Calculated properties

We ran r2SCAN on the (10-10) facet of Ca2Pd [#189] and found that its surface energy is 0.51 J/m2.